First-principles data

According to HISS, a 2D slab of Ge<sub>2</sub>STe (space group No. 26) (thickness 1 layer) has an EA of 3.23 eV. At the DFT (PBEsol) level, a CdHgZnSe<sub>3</sub>(010) slab (space group No. 8) (film thickness 4.2 Å) shows an EA of 3.89 eV. At the PBEsol+SOC level, an InAl<sub>2</sub>AsSb<sub>2</sub>(010) slab (space group No. 44) (film thickness 6.5 Å) shows an EA of 4.91 eV. At the DFT (r2SCAN) level, a Sc<sub>2</sub>Zr<sub>2</sub>O<sub>7</sub>(110) slab (space group No. 12) (film thickness 5.3 Å) shows an EA of 2.78 eV. At the r2SCAN+D3(BJ) level, the (110) surface of cubic cesium hexachlororuthenate(IV) (space group Fm-3m, no. 225) (14.3 Å film) shows an EA of 5.76 eV. According to hybrid DFT (HSE06), a Ba<sub>3</sub>SiI<sub>2</sub>(010) slab (space group No. 70) (film thickness 10.4 Å) has an EA of 1.96 eV. At the rev-vdW-DF2 level, a 2D slab of AsSeCl (space group No. 156) (thickness 1 layer) (remark: doubtful) shows an EA of 4.36 eV. According to DFT-LDA, the (110) surface of CsO (space group Cmce) (10.6 Å film) has an EA of 1.10 eV. At the DFT (PBEsol) level, a CdHg<sub>2</sub>S<sub>3</sub>(100) slab (space group No. 36) (film thickness 12.4 Å) shows an EA of 4.76 eV. According to rev-vdW-DF2, a Sr<sub>2</sub>CaBN<sub>3</sub>(110) slab (space group No. 123) (film thickness 7.8 Å) has an EA of 1.93 eV. According to DFT-LDA, the (100) surface of CaHOF (space group Pmn21) (7.0 Å film) has an EA of 2.12 eV. At the DFT (PBEsol) level, a MgPb<sub>2</sub>S<sub>3</sub>(11-20) slab (space group No. 164) (film thickness 12.0 Å) (remark: doubtful: the cells may differ in a second way, such as a distortion that only some of them made, so their differences needn't come from the stated change) shows an EA of 3.60 eV. At the hybrid DFT (HSE06) level, a Ni atom occupying a Li lattice site (Ni<sub>Li</sub>) in a sheet of LiH<sub>2</sub>N (Ni doping level: 25%) (remark: doubtful) shows an EA of 1.46 eV. According to HISS, the (001) surface of MgZrN2 (space group Pnma) (11.1 Å film) has an EA of 1.55 eV. At the DFT (PBEsol) level, a 2D slab of Mo<sub>2</sub>S<sub>3</sub>Te (remark: doubtful) shows an EA of 4.57 eV. At the hybrid DFT (HSE06) level, a Ca<sub>2</sub>PF(010) slab (space group No. 59) (film thickness 8.5 Å) shows an EA of 1.60 eV. At the DFT (PBEsol) level, a Hg<sub>5</sub>Se<sub>2</sub>Te<sub>3</sub>(100) slab (space group No. 119) (film thickness 9.0 Å) shows an EA of 4.53 eV. According to r2SCAN+rVV10, a KGeO<sub>6</sub>I(11-20) slab (space group No. 149) (film thickness 10.1 Å) has an EA of 5.54 eV. At the HSEsol level, the (110) surface of GaAlNAs (space group P2221) (3.6 Å film) (remark: doubtful: this k-mesh is coarse for a metal) shows an EA of 3.06 eV. According to HISS, the (100) surface of Mg2AgGaSe4 (space group I-42m) (11.9 Å film) has an EA of 4.54 eV. According to rVV10, a 2D slab of VPO<sub>5</sub> (space group No. 129) (thickness 1 layer) has an EA of 6.22 eV. At the DFT (r2SCAN) level, a RaO(11-20) slab (space group No. 194) (film thickness 15.5 Å) shows an EA of 0.74 eV. At the DFT (PBEsol) level, a SnGe<sub>4</sub>Si(010) slab (space group No. 8) (4.1-Å-thick slab passivated with hydrogen) shows an EA of 3.10 eV. At the HSEsol level, the (10-10) surface of RbVBr3 (space group P63/mmc) (19.0 Å film) shows an EA of 1.53 eV. According to DFT (PBEsol), the (100) surface of ZrS2 (space group P21/m) (14.4 Å film) has an EA of 5.03 eV. At the DFT-LDA level, a 2D slab of Pt<sub>2</sub>Se<sub>3</sub>Te (space group No. 11) (thickness 1 layer) shows an EA of 5.06 eV. According to r2SCAN+SOC, a PbCdZn<sub>2</sub>Se<sub>4</sub>(100) slab (space group No. 82) (film thickness 15.3 Å) has an EA of 3.76 eV. According to DFT (r2SCAN), a Bi<sub>2</sub>O<sub>2</sub>Se(001) slab (space group No. 15) (film thickness 5.7 Å) has an EA of 3.97 eV. According to WC, the (11-20) surface of Ba2NH (space group P-3m1) (9.6 Å film) has an EA of 1.11 eV. At the DFT (r2SCAN) level, the (11-20) surface of AgInSeTe (space group R3m) (8.9 Å film) shows an EA of 4.70 eV. According to DFT-LDA, a Pb<sub>2</sub>CdSeTe<sub>2</sub>(110) slab (space group No. 12) (film thickness 12.5 Å) has an EA of 4.08 eV. According to HSE06+D3, a sheet of SbSeCl (space group R-3m) (2 layers) has an EA of 4.39 eV.